r2SCAN predicts that an O atom (bonded to 2 Ga and 1 Zn at 1.85 to 1.94 Å) in amorphous InGaZnO4 (defect-free, quenched sample 5) (remark: such values missed their lab check; a learned potential made the glass) has a ¹⁷O NMR quadrupolar coupling parameter C_Q of 5.21 MHz and an EFG asymmetry parameter η of 0.42.